At the r2SCAN (VASP, relaxed, arrangements: 3, test path: True) level, B migration along the Si¹⁺–Si³⁺–O path at the Si(001)/SiO2 interface in charge state +1 (model A, entry 6, Si–Si bond length 2.38 Å, Si–O–Si bond angle 134°) shows a migration barrier of 1.22 eV.